## rock-salt MgO with 2 Be for Mg in 16 formula units, one quasi-random cell, (111) film at -1% biaxial strain, space group P1, pseudocubic axes a ≤ b ≤ c, single domain at 0 K and fixed strain
LDA results
remark: not checked against measurements; r2SCAN+rVV10 misses the rise in permittivity seen in real (Be,Mg)O films
effective out-of-plane k value over ±1 MV/cm: 9.49
out-of-plane induced polarization at 1 MV/cm: 0.75 μC cm⁻²
ESD (1 MV/cm, field normal to film): 0.38 J/cm³

## perovskite-phase SrTiO₃ with Ba occupying 3 of the Sr sites in 4 formula units, lowest arrangement found, (111) film clamped to the lattice of SrRuO3, space group Pm, pseudocubic axes a ≤ b ≤ c, single domain at 0 K and fixed strain
LDA results
remark: the same calculation in r2SCAN+rVV10 missed its lab check; for one orientation of the dopants; seems to include a switch that may be irreversible; the cell is polar, so this may be a frozen ferroelectric's response; omits the quantum motion that keeps real SrTiO3 non-polar
effective out-of-plane k value over ±1 MV/cm: 312
through-thickness polarization induced by a 1 MV/cm field (polarity with the weaker response): 10.14 μC cm⁻²
ESD (1 MV/cm, field normal to film, stiffer sense): 4.31 J/cm³

## Ruddlesden-Popper-type Ca₄Zr₃O₁₀, stress-free, space group P21/c, the ideal Ruddlesden-Popper cell's axes a ≤ b, single domain at 0 K and fixed strain
r²SCAN+rVV10 with PBEsol's Born charges and ε∞ results
remark: not checked against measurements; the Ruddlesden-Popper cell can't hold tilts that may lower it
differential permittivity along b averaged over fields from −1 to +1 MV/cm: 26.1
b-axis polarization induced by an electric field of 1 MV/cm: 2.22 μC cm⁻²
stored energy density U under an electric field of 1 MV/cm along b: 1.11 J/cm³

## perovskite SrTiO3 with 2 Y for Sr and 2 Al for Ti in 8 formula units, one quasi-random cell, stress-free, space group P1, pseudocubic axes a ≤ b ≤ c, single domain at 0 K and fixed strain
LDA results
remark: the same calculation in r2SCAN+rVV10 missed its lab check; the cell is polar, so this may be a frozen ferroelectric's response; omits the quantum motion that keeps real SrTiO3 non-polar
dielectric constant along a between fields of ±1 MV/cm: 72.4
electric-field-induced polarisation at 1 MV/cm along the stiffer of the ±a directions: 5.86 μC cm⁻²
Wst (1 MV/cm, E ∥ a, stiffer sense): 2.78 J/cm³
a-axis polarisation induced by a field of 1 MV/cm in the more polarisable sense: 6.77 μC cm⁻²
energy-storage density W at E = 1 MV/cm (E ∥ a, softer sense): 3.34 J/cm³

## perovskite SrTiO3 with 1 La for Sr and 1 Al for Ti in 4 formula units, lowest arrangement found, (001) film at +1% biaxial strain, space group P1, pseudocubic axes a ≤ b, single domain at 0 K and fixed strain
PBEsol results
remark: the same calculation in r2SCAN+rVV10 missed its lab check; for one orientation of the dopants; the cell is polar, so this may be a frozen ferroelectric's response; omits the quantum motion that keeps real SrTiO3 non-polar
effective out-of-plane k value over ±1 MV/cm: 62.9
through-thickness polarization induced by a 1 MV/cm field (polarity with the weaker response): 5.41 μC cm⁻²
ESD (1 MV/cm, field normal to film, stiffer sense): 2.68 J/cm³

## perovskite-structured SrTiO₃, (110) film clamped to the lattice of SrIrO3, space group Cc, pseudocubic axes a ≤ b, single domain at 0 K and fixed strain
r²SCAN+rVV10 with PBEsol's Born charges and ε∞ results
remark: this method missed its lab check; seems to include a switch that may be irreversible; the cell is polar, so this may be a frozen ferroelectric's response; its symmetry isn't settled; omits the quantum motion that keeps real SrTiO3 non-polar
effective out-of-plane k value over ±1 MV/cm: 265
through-thickness polarization induced by a 1 MV/cm field (polarity with the weaker response): 14.56 μC cm⁻²
ESD (1 MV/cm, field normal to film, stiffer sense): 5.40 J/cm³

## perovskite-type SrTiO₃/CaTiO₃ superlattice with (001) interfaces, 1 and 1 cation planes in turn, stress-free, space group Pmc21, pseudocubic axes a ≤ b, single domain at 0 K and fixed strain
r²SCAN+rVV10 with PBEsol's Born charges and ε∞ results
remark: this method missed its lab check; the cell is polar, so this may be a frozen ferroelectric's response; omits the quantum motion that keeps real SrTiO3 non-polar
dielectric constant κ normal to the layers, averaged over the field range ±1 MV/cm: 187
polarization change ΔP⊥ under 1 MV/cm applied normal to the layers: 16.47 μC cm⁻²
stored energy density ∫E dP from 0 to 1 MV/cm normal to the layers: 6.24 J/cm³

## rutile TiO2 with 2 Dy for Ti and 1 O vacancy in 8 formula units, lowest arrangement found, stress-free, space group Imm2, the ideal rutile cell's axes a ≤ b, single domain at 0 K and fixed strain
r²SCAN+rVV10 with PBEsol's Born charges and ε∞ results
remark: this method missed its lab check; undoped rutile TiO2 comes out much too soft
large-signal permittivity along c over ±1 MV/cm: 45.2
field-induced polarization at 1 MV/cm along the c axis: 3.91 μC cm⁻²
charged energy density for a c-axis field of 1 MV/cm: 1.95 J/cm³

## perovskite-structured LaLuO₃, (001) film at +3% biaxial strain, space group P21/m, pseudocubic axes a ≤ b, single domain at 0 K and fixed strain
LDA results
remark: not checked against measurements
effective out-of-plane k value over ±1 MV/cm: 24.1
out-of-plane induced polarization at 1 MV/cm: 2.05 μC cm⁻²
ESD (1 MV/cm, field normal to film): 1.02 J/cm³

## rutile TiO2 with 2 Al for Ti and 1 O vacancy in 16 formula units, lowest arrangement found, (101) film strained 50% of the way to the lattice of MoO2, space group P1, the ideal rutile cell's axes, single domain at 0 K and fixed strain
r²SCAN+rVV10 with PBEsol's Born charges and ε∞ results
remark: this method missed its lab check; the rutile cell can't hold a distortion that may lower it; for one orientation of the dopants; seems to include a switch that may be irreversible; the cell is polar, so this may be a frozen ferroelectric's response; undoped rutile TiO2 comes out much too soft
effective out-of-plane k value over ±1 MV/cm: 214
through-thickness polarization induced by a 1 MV/cm field (polarity with the weaker response): 10.98 μC cm⁻²
ESD (1 MV/cm, field normal to film, stiffer sense): 4.88 J/cm³

## Ruddlesden-Popper-type Ca₂HfO₄, (001) film at -2% biaxial strain, space group Pbca, the ideal Ruddlesden-Popper cell's axes a ≤ b, single domain at 0 K and fixed strain
PBEsol results
remark: not checked against measurements
effective out-of-plane k value over ±1 MV/cm: 15.5
out-of-plane induced polarization at 1 MV/cm: 1.29 μC cm⁻²
ESD (1 MV/cm, field normal to film): 0.64 J/cm³

## rutile TiO2 with 2 Al for Ti and 1 O vacancy in 16 formula units, lowest arrangement found, (100) film at 0% biaxial strain, space group Fmm2, the ideal rutile cell's axes, single domain at 0 K and fixed strain
LDA results
remark: the same calculation in r2SCAN+rVV10 missed its lab check; functionals give different space groups; undoped rutile TiO2 comes out much too soft
effective out-of-plane k value over ±1 MV/cm: 76.7
through-thickness polarization induced by a 1 MV/cm field (polarity with the weaker response): 6.63 μC cm⁻²
ESD (1 MV/cm, field normal to film, stiffer sense): 3.23 J/cm³

## perovskite-phase SrTiO₃ with Ba occupying 1 of the Sr sites in 4 formula units, (110) film at +2% biaxial strain, space group Pm, pseudocubic axes a ≤ b, single domain at 0 K and fixed strain
LDA results
remark: the same calculation in r2SCAN+rVV10 missed its lab check; for one orientation of the dopants; seems to include a switch that may be irreversible; the cell is polar, so this may be a frozen ferroelectric's response; omits the quantum motion that keeps real SrTiO3 non-polar
effective out-of-plane k value over ±1 MV/cm: 235
out-of-plane induced polarization at 1 MV/cm: 20.75 μC cm⁻²
ESD (1 MV/cm, field normal to film): 7.91 J/cm³

## Ruddlesden-Popper-type Ba₂TiO₄, (001) film at 0% biaxial strain, space group Fmm2, the ideal Ruddlesden-Popper cell's axes a ≤ b, single domain at 0 K and fixed strain
PBEsol results
remark: the same calculation in r2SCAN+rVV10 missed its lab check; functionals disagree on whether it's polar; the cell is polar, so this may be a frozen ferroelectric's response
effective out-of-plane k value over ±1 MV/cm: 21.0
out-of-plane induced polarization at 1 MV/cm: 1.77 μC cm⁻²
ESD (1 MV/cm, field normal to film): 0.89 J/cm³

## perovskite SrTiO3 with 2 La for Sr and 2 Sc for Ti in 8 formula units, one quasi-random cell, stress-free, space group Cc, pseudocubic axes a ≤ b ≤ c, single domain at 0 K and fixed strain
r²SCAN+rVV10 with PBEsol's Born charges and ε∞ results
remark: this method missed its lab check; seems to include a switch that may be irreversible; the cell is polar, so this may be a frozen ferroelectric's response; omits the quantum motion that keeps real SrTiO3 non-polar
large-signal permittivity along c over ±1 MV/cm: 251
change in c-axis polarization on applying 1 MV/cm along c with the stiffer polarity: 5.62 μC cm⁻²
stored energy per unit volume at 1 MV/cm applied along c in the stiffer sense: 2.60 J/cm³
field-induced polarisation along c at 1 MV/cm, softer sense: 38.62 μC cm⁻²
c-axis energy storage density (ESD) at 1 MV/cm for the softer polarity: 4.66 J/cm³

## perovskite-structured SrHfO₃, (001) film at -3% biaxial strain, space group I4/mcm, pseudocubic axes a ≤ b, single domain at 0 K and fixed strain
PBEsol results
remark: not checked against measurements; its symmetry isn't settled
effective out-of-plane k value over ±1 MV/cm: 30.8
out-of-plane induced polarization at 1 MV/cm: 2.64 μC cm⁻²
ESD (1 MV/cm, field normal to film): 1.32 J/cm³

## anatase TiO2 with 6 Ge for Ti in 8 formula units, one quasi-random cell, stress-free, space group C2/m, the ideal anatase cell's axes a ≤ b, single domain at 0 K and fixed strain
PBEsol results
remark: the same calculation in r2SCAN+rVV10 missed its lab check
differential permittivity along b averaged over fields from −1 to +1 MV/cm: 17.8
b-axis polarization induced by an electric field of 1 MV/cm: 1.49 μC cm⁻²
stored energy density U under an electric field of 1 MV/cm along b: 0.75 J/cm³

## TiO₂ in the rutile structure, (001) film at +0.5% biaxial strain, space group I212121, the ideal rutile cell's axes a ≤ b, single domain at 0 K and fixed strain
r²SCAN+rVV10 with PBEsol's Born charges and ε∞ results
remark: this method missed its lab check; its symmetry isn't settled; undoped rutile TiO2 comes out much too soft
effective out-of-plane k value over ±1 MV/cm: 335
out-of-plane induced polarization at 1 MV/cm: 29.57 μC cm⁻²
ESD (1 MV/cm, field normal to film): 11.95 J/cm³

## La-doped rutile TiO₂ with 2 La replacing Ti and 1 O vacancy per 8 formula units, lowest arrangement found, stress-free, space group P1, the ideal rutile cell's axes a ≤ b, single domain at 0 K and fixed strain
r²SCAN+rVV10 with PBEsol's Born charges and ε∞ results
remark: this method missed its lab check; the rutile cell is probably only metastable; the rutile cell is partly reconstructed; undoped rutile TiO2 comes out much too soft
large-signal permittivity along c over ±1 MV/cm: 25.1
change in c-axis polarization on applying 1 MV/cm along c with the stiffer polarity: 2.12 μC cm⁻²
stored energy per unit volume at 1 MV/cm applied along c in the stiffer sense: 1.05 J/cm³
field-induced polarisation along c at 1 MV/cm, softer sense: 2.15 μC cm⁻²
c-axis energy storage density (ESD) at 1 MV/cm for the softer polarity: 1.08 J/cm³

## perovskite-type SrTiO₃/LaAlO₃ superlattice with (110) interfaces, 1 and 1 cation planes in turn, stress-free, space group Pmma, pseudocubic axes a ≤ b, single domain at 0 K and fixed strain
LDA results
remark: the same calculation in r2SCAN+rVV10 missed its lab check; its symmetry isn't settled; omits the quantum motion that keeps real SrTiO3 non-polar
dielectric constant κ normal to the layers, averaged over the field range ±1 MV/cm: 48.0
polarization change ΔP⊥ under 1 MV/cm applied normal to the layers: 4.16 μC cm⁻²
stored energy density ∫E dP from 0 to 1 MV/cm normal to the layers: 2.08 J/cm³

## TiO₂ in the rutile structure, (110) film strained 50% of the way to the lattice of WO2, space group Imma, the ideal rutile cell's axes a ≤ b, single domain at 0 K and fixed strain
LDA results
remark: the same calculation in r2SCAN+rVV10 missed its lab check; undoped rutile TiO2 comes out much too soft
effective out-of-plane k value over ±1 MV/cm: 80.3
out-of-plane induced polarization at 1 MV/cm: 7.02 μC cm⁻²
ESD (1 MV/cm, field normal to film): 3.46 J/cm³

## perovskite SrTiO3 with 1 Hf for Ti in 4 formula units, (001) film clamped to the lattice of SrRuO3, space group P1, pseudocubic axes a ≤ b, single domain at 0 K and fixed strain
PBEsol results
remark: the same calculation in r2SCAN+rVV10 missed its lab check; functionals give different space groups; for one orientation of the dopants; the cell is polar, so this may be a frozen ferroelectric's response; omits the quantum motion that keeps real SrTiO3 non-polar
effective out-of-plane k value over ±1 MV/cm: 44.7
through-thickness polarization induced by a 1 MV/cm field (polarity with the weaker response): 3.66 μC cm⁻²
ESD (1 MV/cm, field normal to film, stiffer sense): 1.81 J/cm³

## perovskite-structured GdScO₃, (001) film at +2% biaxial strain, space group P21/m, pseudocubic axes a ≤ b, single domain at 0 K and fixed strain
PBEsol results
remark: not checked against measurements
effective out-of-plane k value over ±1 MV/cm: 22.4
out-of-plane induced polarization at 1 MV/cm: 1.90 μC cm⁻²
ESD (1 MV/cm, field normal to film): 0.94 J/cm³

## perovskite-phase CaTiO₃ with La occupying 3 of the Ca sites and Al occupying 3 of the Ti sites in 8 formula units, one quasi-random cell, stress-free, space group P1, pseudocubic axes a ≤ b ≤ c, single domain at 0 K and fixed strain
LDA results
remark: the same calculation in r2SCAN+rVV10 missed its lab check; the perovskite cell's tilts and polarity may come from its cation order; the cell is polar, so this may be a frozen ferroelectric's response; r2SCAN+rVV10 overestimates undoped CaTiO3's permittivity
dielectric constant along a between fields of ±1 MV/cm: 58.3
electric-field-induced polarisation at 1 MV/cm along the stiffer of the ±a directions: 5.06 μC cm⁻²
Wst (1 MV/cm, E ∥ a, stiffer sense): 2.48 J/cm³
a-axis polarisation induced by a field of 1 MV/cm in the more polarisable sense: 5.10 μC cm⁻²
energy-storage density W at E = 1 MV/cm (E ∥ a, softer sense): 2.49 J/cm³

## rutile-type TiO₂–GeO₂ superlattice with (100) interfaces, 7 and 1 cation planes in turn, stress-free, space group P2/m, the ideal rutile cell's axes, single domain at 0 K and fixed strain
r²SCAN+rVV10 with PBEsol's Born charges and ε∞ results
remark: this method missed its lab check; undoped rutile TiO2 comes out much too soft
dielectric constant κ normal to the layers, averaged over the field range ±1 MV/cm: 82.9
polarization change ΔP⊥ under 1 MV/cm applied normal to the layers: 7.26 μC cm⁻²
stored energy density ∫E dP from 0 to 1 MV/cm normal to the layers: 3.63 J/cm³

## perovskite-phase CaTiO₃ with Y occupying 3 of the Ca sites and Al occupying 3 of the Ti sites in 8 formula units, one quasi-random cell, stress-free, space group P1, pseudocubic axes a ≤ b ≤ c, single domain at 0 K and fixed strain
PBEsol results
remark: the same calculation in r2SCAN+rVV10 missed its lab check; the perovskite cell's tilts and polarity may come from its cation order; the cell is polar, so this may be a frozen ferroelectric's response; r2SCAN+rVV10 overestimates undoped CaTiO3's permittivity
differential permittivity along b averaged over fields from −1 to +1 MV/cm: 71.1
induced polarization along b at 1 MV/cm (stiffer sense): 5.37 μC cm⁻²
ESD at 1 MV/cm along b (stiffer bias polarity): 2.53 J/cm³
induced polarisation along the b axis at 1 MV/cm (softer polarity): 7.04 μC cm⁻²
dielectric energy density at 1 MV/cm applied in the more easily polarised sense of the b axis: 3.45 J/cm³

## 8-formula-unit perovskite CaTiO₃ cell containing 1 Sc and 1 Nb in place of Ti atoms, lowest arrangement found, stress-free, space group P1, pseudocubic axes a ≤ b ≤ c, single domain at 0 K and fixed strain
PBEsol results
remark: the same calculation in r2SCAN+rVV10 missed its lab check; seems to include a switch that may be irreversible; the cell is polar, so this may be a frozen ferroelectric's response; r2SCAN+rVV10 overestimates undoped CaTiO3's permittivity
dielectric constant along a between fields of ±1 MV/cm: 157
electric-field-induced polarisation at 1 MV/cm along the stiffer of the ±a directions: 11.57 μC cm⁻²
Wst (1 MV/cm, E ∥ a, stiffer sense): 2.92 J/cm³
a-axis polarisation induced by a field of 1 MV/cm in the more polarisable sense: 16.09 μC cm⁻²
energy-storage density W at E = 1 MV/cm (E ∥ a, softer sense): 5.03 J/cm³

## Ruddlesden-Popper-type Sr₃Zr₂O₇, stress-free, space group Cmc21, the ideal Ruddlesden-Popper cell's axes a ≤ b, single domain at 0 K and fixed strain
LDA results
remark: not checked against measurements
differential permittivity along b averaged over fields from −1 to +1 MV/cm: 29.1
induced polarization along b at 1 MV/cm (stiffer sense): 2.45 μC cm⁻²
ESD at 1 MV/cm along b (stiffer bias polarity): 1.22 J/cm³
induced polarisation along the b axis at 1 MV/cm (softer polarity): 2.54 μC cm⁻²
dielectric energy density at 1 MV/cm applied in the more easily polarised sense of the b axis: 1.27 J/cm³

## coherent periodic TiO₂/SnO₂ multilayer in the anatase structure with (100)-oriented layers, 1 and 1 cation planes in turn, stress-free, space group Pmma, the ideal anatase cell's axes, single domain at 0 K and fixed strain
r²SCAN+rVV10 with PBEsol's Born charges and ε∞ results
remark: this method missed its lab check
dielectric constant κ normal to the layers, averaged over the field range ±1 MV/cm: 59.9
polarization change ΔP⊥ under 1 MV/cm applied normal to the layers: 5.22 μC cm⁻²
stored energy density ∫E dP from 0 to 1 MV/cm normal to the layers: 2.47 J/cm³

## Ca-substituted Ruddlesden-Popper Sr₃Ti₂O₇ (2 Ca on Sr sites per 2 f.u.), lowest arrangement found, stress-free, space group Cc, the ideal Ruddlesden-Popper cell's axes a ≤ b, single domain at 0 K and fixed strain
PBEsol results
remark: the same calculation in r2SCAN+rVV10 missed its lab check; the cell is polar, so this may be a frozen ferroelectric's response
differential permittivity along b averaged over fields from −1 to +1 MV/cm: 86.7
induced polarization along b at 1 MV/cm (stiffer sense): 6.77 μC cm⁻²
ESD at 1 MV/cm along b (stiffer bias polarity): 3.20 J/cm³
induced polarisation along the b axis at 1 MV/cm (softer polarity): 8.41 μC cm⁻²
dielectric energy density at 1 MV/cm applied in the more easily polarised sense of the b axis: 4.32 J/cm³

## Ruddlesden-Popper Sr3Ti2O7, (001) film at +1% biaxial strain, space group I4/mmm, the ideal Ruddlesden-Popper cell's axes a ≤ b, single domain at 0 K and fixed strain
r²SCAN+rVV10 with PBEsol's Born charges and ε∞ results
remark: this method missed its lab check; functionals disagree on whether it's polar
effective out-of-plane k value over ±1 MV/cm: 25.9
out-of-plane induced polarization at 1 MV/cm: 2.20 μC cm⁻²
ESD (1 MV/cm, field normal to film): 1.10 J/cm³

## perovskite-phase SrTiO₃ with Sn occupying 3 of the Ti sites in 8 formula units, one quasi-random cell, stress-free, space group P1, pseudocubic axes a ≤ b ≤ c, single domain at 0 K and fixed strain
PBEsol results
remark: the same calculation in r2SCAN+rVV10 missed its lab check; functionals disagree on how polar it is; seems to include a switch that may be irreversible; the cell is polar, so this may be a frozen ferroelectric's response; omits the quantum motion that keeps real SrTiO3 non-polar
differential permittivity along b averaged over fields from −1 to +1 MV/cm: 153
induced polarization along b at 1 MV/cm (stiffer sense): 5.42 μC cm⁻²
ESD at 1 MV/cm along b (stiffer bias polarity): 2.44 J/cm³
induced polarisation along the b axis at 1 MV/cm (softer polarity): 21.46 μC cm⁻²
dielectric energy density at 1 MV/cm applied in the more easily polarised sense of the b axis: 3.81 J/cm³